First-principles data

crystal & space group & functional & calculated bandgap energy [eV] \\
\hline
LiVP$_{2}$Se$_{6}$ & C2 & HSE06 & 1.50 \\